Calculations on Ba2SrAl2N4 in Pnma, no. 62 with r²SCAN yield a computed band gap of 2.46 eV.

Calculations on Ca2ZnO3 in Cmc21, no. 36 with GW (G0W0 from HSE06) yield a computed band gap of 5.11 eV.

Calculations on Ti7TaC8 in Fm-3m, no. 225 with r²SCAN yield a computed band gap of 0.00 eV.

With r²SCAN+U, we obtain for Ni2ScNbO6 in R3, no. 146 a computed band gap of 3.23 eV.

With HSE, we obtain for Sr12Pb4Po3Te13 in Im-3m, no. 229 a computed band gap of 1.86 eV.

Calculations on Cu2IrO5 in Cmmm, no. 65 with r²SCAN yield a computed band gap of 0.00 eV.

Calculations on HfTiCrMn3 in P63mc, no. 186 with r²SCAN yield a computed band gap of 0.00 eV.

With HSE06+D3, we obtain for ordered Ag2Se0.5S0.5 in P21, no. 4 a computed band gap of 0.20 eV.

With r²SCAN, we obtain for AgGaS2 in P2/m, no. 10 a computed band gap of 1.22 eV. Experimentally, AgGaS2 (I-42d) has a band gap of 2.75 eV (298 K).

Calculations on breathing pyrochlore CuInCr4S8 with HSE yield a computed band gap of 1.84 eV.

With HSE, we obtain for MgB2O4 in P21/c, no. 14 a computed band gap of 8.10 eV.

Calculations on AlBO3 in C2/c with PBE0 yield a computed band gap of 9.40 eV.

Calculations on Hf2VAu in P4/nmm, no. 129 with r²SCAN yield a computed band gap of 0.00 eV.

With r²SCAN+rVV10, we obtain for Mg2CoSe3 in P-3m1, no. 164 a computed band gap of 1.00 eV.

Calculations on Ir2WO6 in Pbcn, no. 60 with B3LYP yield a computed band gap of 1.89 eV.

Calculations on α-LiSiON with HSE yield a computed band gap of 7.14 eV.

With HSE, we obtain for YZnON in P3m1 a computed band gap of 3.44 eV.

With HSE, we obtain for Ti6VO12 in P1 a computed band gap of 1.52 eV.

With HSE, we obtain for Ca2TiReO6 in P-1, no. 2 a computed band gap of 1.85 eV.

With r²SCAN, we obtain for LaMgSi2 in Cmcm, no. 63 a computed band gap of 0.00 eV.

With r²SCAN, we obtain for AlF3 in P42/m, no. 84 a computed band gap of 7.99 eV. Experiment gives AlF3 (R-3c) a band gap of 11.0 eV (approximate value).

Calculations on YCuOSe in P4/nmm, no. 129 with HSE yield a computed band gap of 2.43 eV. When YCuOSe (P4/nmm) is measured, the optical gap is 2.58 eV (tetragonal, powder, direct, diffuse reflection).

Calculations on Ba3P2F4 in C2221, no. 20 with HSE yield a computed band gap of 1.13 eV.

With r²SCAN, we obtain for Co3Ni4Ge in R-3m a computed band gap of 0.00 eV.